## amorphous In-Ga mixed oxide with a molar In-to-Ga ratio of 2:1, O atom (bonded to 4 In; 2.65 Å from the defect) at an O vacancy with one H 4.3 Å away (charge -1; as H on metal; the missing O was bonded to 2 In and 1 Ga; the metals nearest to the vacant site are In at 1.8 Å, In at 2.0 Å, In at 2.2 Å, In at 2.3 Å and In at 3.8 Å)
HSE06 on r2SCAN geometries results
remark: such values missed their lab check; a learned potential made the glass; it may ionize in a larger cell; metals trap two of the electrons, and in HSE06 such forms are almost never as stable as charge +1
quadrupole coupling C_Q of ¹⁷O: -3.06 MHz

## amorphous In-Zn mixed oxide with a molar In-to-Zn ratio of 1:3, O atom (bonded to 3 In and 1 Zn; 3.82 Å from the defect) at an O vacancy holding one H (charge -1; as H on metal; the missing O was bonded to 1 In and 3 Zn; nearest metals Zn at 1.9 Å, Zn at 2.0 Å, Zn at 2.1 Å, In at 2.2 Å and Zn at 3.1 Å)
HSE06 on r2SCAN geometries results
remark: such values missed their lab check; a learned potential made the glass; it may ionize in a larger cell; metals trap two of the electrons, and in HSE06 such forms are almost never as stable as charge +1
quadrupole coupling C_Q of ¹⁷O: 2.48 MHz